{"compound": "LiMg4Cd2Ga", "space_group": "I4/mcm", "method": "r2SCAN, from the optical spectrum", "intraband plasma frequency [eV]": 5.53}
{"compound": "HfTa3O6", "space_group": "R-3", "system": "temperature: 300", "method": "r2SCAN meta-GGA", "κ_ph ∥ c (300 K, BTE, r2SCAN) [W m⁻¹ K⁻¹]": 14.48, "r2SCAN lattice thermal conductivity to linear CTE ratio κ_L/α at 300 K [MW/m]": 3.87}
{"compound": "Na2BiNbO6", "space_group": "P21/c", "system": "start: r²SCAN, carriers: electrons", "method": "G0W0@r2SCAN, with spin-orbit coupling where it matters, at 300 K", "G0W0 electron density-of-states effective mass [m_e]": 0.57}
{"compound": "CoCuAl3", "space_group": "C2/m", "method": "r2SCAN meta-GGA", "mean atomic volume [Å³/atom]": 14}
{"compound": "Hf2Nb5Co", "space_group": "P4/mmm", "method": "r2SCAN meta-GGA", "largest local moment [μB]": 1.37, "spontaneous magnetization [T]": 0.05, "abs((N_↑ − N_↓)/(N_↑ + N_↓)) at E_F [%]": 1, "FM stabilisation energy against the most favourable competing order [meV per magnetic atom]": 4}
{"compound": "Rb4Cu2HgO4", "space_group": "C2/m", "system": "temperature: 300", "method": "Boltzmann equation in PET-MAD, on a structure that the potential relaxed and DFT didn't", "fractional contribution of the wave-like channel to κ_ph at T = 300 K from the BTE using a machine-learning potential (MLP) [%]": 40.00, "relative contribution of four-phonon processes to the scattering of heat-carrying modes at 300 K, from the Boltzmann transport equation with a machine-learned potential [%]": 13.0, "mean free path above which phonons carry half of the heat at 300 K (Boltzmann transport, machine-learned potential) [nm]": 4.7, "300 K lattice thermal conductivity (LTC) along a from the Peierls–Boltzmann equation using a machine-learned potential [W m⁻¹ K⁻¹]": 0.46, "bb component of the lattice thermal conductivity tensor at 300 K (BTE with MLIP force constants) [W m⁻¹ K⁻¹]": 0.66, "MLIP-based BTE lattice thermal conductivity along c at 300 K [W m⁻¹ K⁻¹]": 0.56}
{"compound": "MgTi3O", "space_group": "P4/mmm", "method": "r2SCAN meta-GGA", "mean atomic volume [Å³/atom]": 15}
{"compound": "Hf2TiPt3Zn3", "space_group": "P63/mmc", "method": "r2SCAN meta-GGA", "E_f [eV atom⁻¹]": -0.8}